Relaxed structures from a DFT study of the reaction F* + H* → HF(g) (recombinative desorption) at the two atoms of one dimer (Si-F and Ge-H) on otherwise Cl-covered Si(001)-2×1

They can include metastable forms, forms that only their symmetry keeps from distorting, and reference structures, such as a clean host or a free molecule. Many lattices were held, and may come from another functional. Learned potentials proposed many of the starting structures, and made any amorphous part.

A slab (14 Cl, 1 F, 1 Ge, 33 H and 111 Si atoms), relaxed in r2SCAN+rVV10 with the first 64 atoms held:
160
Lattice="15.3748 0 0 0 15.3748 0 0 0 25" pbc="T T F"
H 1.922 0.789 6
H 5.766 0.789 6
H 9.609 0.789 6
H 13.453 0.789 6
H 1.922 3.055 6
H 5.766 3.055 6
H 9.609 3.055 6
H 13.453 3.055 6
H 1.922 4.633 6
H 5.766 4.633 6
H 9.609 4.633 6
H 13.453 4.633 6
H 1.922 6.899 6
H 5.766 6.899 6
H 9.609 6.899 6
H 13.453 6.899 6
H 1.922 8.476 6
H 5.766 8.476 6
H 9.609 8.476 6
H 13.453 8.476 6
H 1.922 10.742 6
H 5.766 10.742 6
H 9.609 10.742 6
H 13.453 10.742 6
H 1.922 12.32 6
H 5.766 12.32 6
H 9.609 12.32 6
H 13.453 12.32 6
H 1.922 14.586 6
H 5.766 14.586 6
H 9.609 14.586 6
H 13.453 14.586 6
Si 1.922 1.922 6.968
Si 5.766 1.922 6.968
Si 9.609 1.922 6.968
Si 13.453 1.922 6.968
Si 1.922 5.766 6.968
Si 5.766 5.766 6.968
Si 9.609 5.766 6.968
Si 13.453 5.766 6.968
Si 1.922 9.609 6.968
Si 5.766 9.609 6.968
Si 9.609 9.609 6.968
Si 13.453 9.609 6.968
Si 1.922 13.453 6.968
Si 5.766 13.453 6.968
Si 9.609 13.453 6.968
Si 13.453 13.453 6.968
Si 0 1.922 8.327
Si 3.844 1.922 8.327
Si 7.687 1.922 8.327
Si 11.531 1.922 8.327
Si 0 5.766 8.327
Si 3.844 5.766 8.327
Si 7.687 5.766 8.327
Si 11.531 5.766 8.327
Si 0 9.609 8.327
Si 3.844 9.609 8.327
Si 7.687 9.609 8.327
Si 11.531 9.609 8.327
Si 0 13.453 8.327
Si 3.844 13.453 8.327
Si 7.687 13.453 8.327
Si 11.531 13.453 8.327
Si 3.876 0 9.682
Si 7.658 0 9.683
Si 11.561 0 9.683
Si 15.344 0 9.682
Si 3.875 3.843 9.681
Si 7.655 3.843 9.68
Si 11.56 3.844 9.682
Si 15.343 3.844 9.682
Si 3.876 7.687 9.682
Si 7.658 7.687 9.682
Si 11.562 7.687 9.681
Si 15.343 7.687 9.682
Si 3.875 11.531 9.681
Si 7.655 11.532 9.68
Si 11.56 11.531 9.682
Si 15.343 11.531 9.682
Si 1.923 0 10.958
Si 9.61 0 10.965
Si 1.922 3.843 10.958
Si 9.606 3.845 10.958
Si 1.922 7.687 10.957
Si 9.611 7.687 10.96
Si 1.922 11.531 10.958
Si 9.606 11.529 10.958
Si 5.767 0 11.116
Si 13.453 0 11.115
Si 5.765 3.843 11.114
Si 13.452 3.844 11.115
Si 5.767 7.687 11.115
Si 13.452 7.687 11.116
Si 5.765 11.531 11.114
Si 13.452 11.531 11.116
Si 1.923 1.922 12.278
Si 9.611 1.925 12.283
Si 1.924 5.766 12.277
Si 9.614 5.765 12.279
Si 1.924 9.609 12.277
Si 9.614 9.609 12.279
Si 9.611 13.449 12.283
Si 1.923 13.453 12.278
Si 5.767 1.922 12.511
Si 13.454 1.922 12.511
Si 5.767 5.765 12.509
Si 13.451 5.765 12.512
Si 5.768 9.61 12.51
Si 13.451 9.609 12.513
Si 5.768 13.452 12.511
Si 13.454 13.453 12.511
Si 0.094 1.922 13.758
Si 3.752 1.922 13.758
Si 7.781 1.923 13.764
Si 11.441 1.92 13.764
Si 0.094 5.765 13.756
Si 3.752 5.766 13.758
Si 7.782 5.764 13.759
Si 11.437 5.758 13.76
Si 0.094 9.609 13.756
Si 3.752 9.609 13.758
Si 7.782 9.609 13.76
Si 11.437 9.617 13.759
Si 0.094 13.453 13.758
Si 3.752 13.453 13.758
Si 7.781 13.451 13.764
Si 11.441 13.455 13.764
Si 0.713 0 14.969
Si 3.132 0 14.97
Si 8.4 0 14.972
Si 10.819 0 14.971
Si 0.714 3.844 14.967
Si 3.132 3.844 14.968
Si 8.405 3.845 14.972
Si 10.823 3.842 14.97
Si 0.713 7.687 14.967
Si 3.134 7.687 14.972
Si 8.383 7.686 14.981
Ge 10.831 7.687 15.039
Si 0.714 11.531 14.968
Si 3.133 11.531 14.968
Si 8.405 11.528 14.972
Si 10.823 11.533 14.97
F 7.779 7.684 16.468
H 11.389 7.689 16.465
Cl 0.007 0.001 16.902
Cl 3.835 0.001 16.903
Cl 7.696 -0.001 16.906
Cl 11.524 0 16.905
Cl 0.009 3.843 16.901
Cl 3.835 3.843 16.902
Cl 7.704 3.883 16.907
Cl 11.518 3.889 16.909
Cl 3.858 7.687 16.898
Cl 15.357 7.686 16.894
Cl 0.011 11.531 16.903
Cl 3.835 11.532 16.902
Cl 7.705 11.489 16.907
Cl 11.52 11.486 16.909

A slab (14 Cl, 1 F, 1 Ge, 33 H and 111 Si atoms), relaxed in r2SCAN+rVV10 with the first 64 atoms held:
160
Lattice="15.3748 0 0 0 15.3748 0 0 0 25" pbc="T T F"
H 1.922 0.789 6
H 5.766 0.789 6
H 9.609 0.789 6
H 13.453 0.789 6
H 1.922 3.055 6
H 5.766 3.055 6
H 9.609 3.055 6
H 13.453 3.055 6
H 1.922 4.633 6
H 5.766 4.633 6
H 9.609 4.633 6
H 13.453 4.633 6
H 1.922 6.899 6
H 5.766 6.899 6
H 9.609 6.899 6
H 13.453 6.899 6
H 1.922 8.476 6
H 5.766 8.476 6
H 9.609 8.476 6
H 13.453 8.476 6
H 1.922 10.742 6
H 5.766 10.742 6
H 9.609 10.742 6
H 13.453 10.742 6
H 1.922 12.32 6
H 5.766 12.32 6
H 9.609 12.32 6
H 13.453 12.32 6
H 1.922 14.586 6
H 5.766 14.586 6
H 9.609 14.586 6
H 13.453 14.586 6
Si 1.922 1.922 6.968
Si 5.766 1.922 6.968
Si 9.609 1.922 6.968
Si 13.453 1.922 6.968
Si 1.922 5.766 6.968
Si 5.766 5.766 6.968
Si 9.609 5.766 6.968
Si 13.453 5.766 6.968
Si 1.922 9.609 6.968
Si 5.766 9.609 6.968
Si 9.609 9.609 6.968
Si 13.453 9.609 6.968
Si 1.922 13.453 6.968
Si 5.766 13.453 6.968
Si 9.609 13.453 6.968
Si 13.453 13.453 6.968
Si 0 1.922 8.327
Si 3.844 1.922 8.327
Si 7.687 1.922 8.327
Si 11.531 1.922 8.327
Si 0 5.766 8.327
Si 3.844 5.766 8.327
Si 7.687 5.766 8.327
Si 11.531 5.766 8.327
Si 0 9.609 8.327
Si 3.844 9.609 8.327
Si 7.687 9.609 8.327
Si 11.531 9.609 8.327
Si 0 13.453 8.327
Si 3.844 13.453 8.327
Si 7.687 13.453 8.327
Si 11.531 13.453 8.327
Si 3.876 0 9.683
Si 7.659 0 9.683
Si 11.561 0 9.683
Si 15.344 0 9.681
Si 3.873 3.843 9.682
Si 7.655 3.842 9.679
Si 11.562 3.843 9.681
Si 15.338 3.845 9.684
Si 3.873 7.687 9.681
Si 7.664 7.687 9.683
Si 11.567 7.687 9.682
Si 15.34 7.687 9.683
Si 3.873 11.531 9.682
Si 7.655 11.532 9.679
Si 11.563 11.531 9.681
Si 15.338 11.53 9.684
Si 1.922 0 10.958
Si 9.609 0 10.966
Si 1.919 3.844 10.958
Si 9.606 3.842 10.952
Si 1.92 7.687 10.957
Si 9.616 7.688 10.962
Si 1.919 11.53 10.958
Si 9.607 11.533 10.952
Si 5.769 0 11.118
Si 13.454 0 11.114
Si 5.766 3.841 11.113
Si 13.447 3.853 11.123
Si 5.769 7.687 11.107
Si 13.453 7.687 11.123
Si 5.766 11.533 11.113
Si 13.447 11.522 11.123
Si 1.921 1.922 12.278
Si 9.611 1.926 12.281
Si 1.918 5.766 12.278
Si 9.644 5.76 12.278
Si 1.918 9.609 12.278
Si 9.645 9.615 12.278
Si 9.611 13.448 12.281
Si 1.921 13.452 12.278
Si 5.768 1.923 12.514
Si 13.452 1.923 12.507
Si 5.76 5.769 12.503
Si 13.427 5.772 12.529
Si 5.761 9.606 12.503
Si 13.428 9.603 12.529
Si 5.768 13.451 12.514
Si 13.453 13.452 12.507
Si 7.781 5.741 13.74
Si 7.782 9.633 13.74
Si 0.092 1.922 13.758
Si 3.75 1.921 13.757
Si 7.783 1.926 13.767
Si 11.442 1.925 13.761
Si 0.085 5.767 13.755
Si 3.748 5.766 13.758
Si 11.423 5.836 13.805
Si 11.424 9.538 13.805
Si 0.085 9.607 13.755
Si 3.749 9.609 13.759
Si 7.783 13.448 13.767
Si 11.442 13.45 13.76
Si 0.092 13.452 13.758
Si 3.751 13.453 13.757
Si 8.677 7.687 14.662
Si 0.712 0 14.968
Si 3.131 0 14.969
Si 8.406 0 14.973
Si 10.824 0 14.968
Si 0.711 3.847 14.966
Si 3.13 3.842 14.967
Si 8.434 3.847 14.97
Si 10.851 3.865 14.953
Si 0.708 7.687 14.967
Si 3.129 7.687 14.97
Si 0.711 11.528 14.967
Si 3.13 11.532 14.967
Si 8.435 11.527 14.97
Si 10.851 11.509 14.953
Ge 11.009 7.687 15.368
F 7.956 7.687 16.702
Cl 0.01 -0.001 16.902
Cl 3.838 0 16.901
Cl 7.703 -0.001 16.909
Cl 11.525 -0.001 16.904
Cl 0.014 3.844 16.903
Cl 3.837 3.841 16.901
Cl 7.724 3.921 16.908
Cl 11.53 3.86 16.902
Cl 3.851 7.687 16.902
Cl 15.361 7.687 16.897
Cl 0.016 11.53 16.904
Cl 3.837 11.533 16.901
Cl 7.725 11.453 16.908
Cl 11.531 11.515 16.902
H 8.783 7.694 17.157
